First-principles data

Ba2AgAu6 in Pm, monoclinic; r2SCAN; magnetic moment: 0.00 μ_B/atom
Zr2Mn5Sn3 in Pmn21, orthorhombic; r2SCAN; mass per unit volume: 7.11 g/cm^3; decomposition energy ΔEd (compound minus competing phases): 117 meV/atom; cohesive energy per atom: 3.89 eV per atom; DOS at EF: 0.61 per eV per atom